Computed values

| Crystal | Space group | Theory | Result |
|---|---|---|---|
| Ta12Os3Ir | I4/mmm | PBEsol | volume 16.7 A^3/atom |
| Ga3SiCP2N | Pm | MACE-MPA-0 (machine-learned potential) | heat of formation -0.12 eV per atom |